Computed values

Q: What does r²SCAN give for SmAlO3 in Pnma (at 300 K)?
A: The 50% thermal conductivity accumulation frequency is 66 cm-1 and the 90% thermal conductivity accumulation frequency is 433 cm-1.

Q: What does r²SCAN give for monoclinic FNbO2 in Cc (T = 300 K)?
A: The 50% thermal conductivity accumulation frequency is 95 cm-1 and the 90% thermal conductivity accumulation frequency is 286 cm-1.

Q: What does r²SCAN give for weberite O7Pb2Sb2 in Ima2 (T = 300 K)?
A: The 50% thermal conductivity accumulation frequency is 62 cm-1 and the 90% thermal conductivity accumulation frequency is 363 cm-1.

Q: What does r²SCAN give for monoclinic As3BrO6Pb2 in P21/m (T = 300 K)?
A: The 50% thermal conductivity accumulation frequency is 53 cm-1 and the 90% thermal conductivity accumulation frequency is 388 cm-1.

Q: What does r²SCAN+rVV10 give for monoclinic As3Ge2Sn in C2/m (T = 300 K)?
A: The 50% thermal conductivity accumulation frequency is 44 cm-1 and the 90% thermal conductivity accumulation frequency is 95 cm-1.

Task: estimate the r²SCAN result for BaSrMg2Si2 in P4mm (at 600 K).
Answer: 50% thermal conductivity accumulation frequency 49 cm-1 and 90% thermal conductivity accumulation frequency 160 cm-1

Q: What does r²SCAN+rVV10 give for BaHI in P4/nmm (at 300 K)?
A: The 50% thermal conductivity accumulation frequency is 49 cm-1 and the 90% thermal conductivity accumulation frequency is 84 cm-1.

Task: estimate the r²SCAN+rVV10 result for tetragonal BiCs2SbSr2 in P4mm (T = 300 K).
Answer: 50% thermal conductivity accumulation frequency 23 cm-1 and 90% thermal conductivity accumulation frequency 116 cm-1